{"compound": "Co (0001), bare", "system": "MoCl5 adsorbed on a full inhibitor layer of (dimethylamino)trimethylsilane (bound by SiMe3(NMe2) → SiC5H14N* + ½ H2; 2.0 per nm²), supercell area of 1.47 nm²", "method": "r2SCAN+rVV10", "remark": "not checked against measurements; the inhibitors move aside, over an unknown barrier", "molecular adsorption energy (negative if bound) [eV]": -4.65}
{"compound": "clean TiN(100) surface", "system": "tricarbonyl(2,3-dimethylbutadiene)ruthenium adsorbed on a full inhibitor layer of butanethiol (bound by BuSH → C4H9S* + ½ H2; 5.6 per nm²), supercell area of 1.78 nm²", "method": "optB88-vdW//r2SCAN+rVV10", "remark": "not checked against measurements; its electronic state is in doubt; the reference layer relaxed to a lower form", "molecular adsorption energy (negative if bound) [eV]": -0.62}
{"compound": "bare Ru(0001)", "system": "H2 adsorbed on a full inhibitor layer of butanal (bound by butanal → C4H7O* + ½ H2; 3.8 per nm²), 1.57 nm² cell", "method": "optB88-vdW//r2SCAN+rVV10", "remark": "r2SCAN+rVV10 missed its lab check on layers' densities and losses; includes a rearrangement of the surface; the adsorbed molecule has a nearly broken bond", "molecular adsorption energy (negative if bound) [eV]": -0.10}
{"compound": "amorphous SiO2 with 4.1 OH/nm²", "system": "bis(ethylbenzene)molybdenum adsorbed, supercell area of 1.45 nm²", "method": "r2SCAN+rVV10", "remark": "not checked against measurements; one patch of a glass that a learned potential made; the slab has a lower form", "molecular adsorption energy (negative if bound) [eV]": -1.25}